formula & space group & method & result \\
\hline
C3H5F5N2O2V2 & P21 & r2SCAN+rVV10 shifted to the HSE06 gap & refractive index at 589 nm (at 41° from a) 1.53; refractive index at 589 nm (at 14° from c) 1.65; refractive index at 589 nm (along b) 1.81 \\
triclinic C₈H₁₄O₂N₂ & P1̄ & r2SCAN+rVV10 shifted to the HSE06 gap & refractive index at 589 nm (at 39° from b) 1.53; refractive index at 589 nm (at 52° from b) 1.62; refractive index at 589 nm (at 15° from c) 1.73 \\
triclinic C₁₂H₂₀Cl₈N₂Ni₃O₂ & P1̄ & r2SCAN+rVV10 shifted to the HSE06 gap & refractive index at 589 nm (at 5° from b) 1.68; refractive index at 589 nm (at 28° from c) 1.80; refractive index at 589 nm (at 29° from a) 1.82 \\
monoclinic RbV₃O₈ (rubidium vanadium oxide) & P2₁/m & r2SCAN shifted to the HSE06 gap & refractive index at 589 nm (at 8° from c) 2.09; refractive index at 589 nm (along b) 2.27; refractive index at 589 nm (nearly perpendicular to the bc plane) 2.30 \\
trigonal Ag₃Co(CN)₆ & P3̄1m & r2SCAN shifted to the HSE06 gap & refractive index at 589 nm (across c) 1.79; refractive index at 589 nm (along c) 1.90 \\
trigonal InGeS₃ & P3̄1m & r2SCAN+rVV10 shifted to the HSE06 gap & refractive index at 589 nm (across c) 2.91; refractive index at 589 nm (along c) 2.62 \\
tetragonal Tl₃Ge₂Br₇ & I4/mmm & r2SCAN+rVV10 shifted to the HSE06 gap & refractive index at 589 nm (across c) 2.88; refractive index at 589 nm (along c) 2.81 \\
C14H17NO3S & P21 & r2SCAN+rVV10 shifted to the HSE06 gap & refractive index at 589 nm (along b) 1.75; refractive index at 589 nm (at 43° from c) 1.77; refractive index at 589 nm (at 36° from a) 1.81 \\